Computed values

- a-InGaZnO$_4$ cooled at a rate of 3 × 10¹² K/s, O atom (bonded to 2 In and 2 Zn; 2.83 Å from the defect) at interstitial H (charge +1; as a hydroxyl; nearest metals Zn at 2.3 Å, Ga at 2.4 Å, In at 2.5 Å, In at 2.8 Å and Zn at 3.0 Å): HSE06 on r2SCAN geometries (remark: such values missed their lab check; a learned potential made the glass; includes a lasting rearrangement of the glass; the sign means little, as η is near 1) ¹⁷O NMR quadrupolar coupling parameter C_Q 2.80 MHz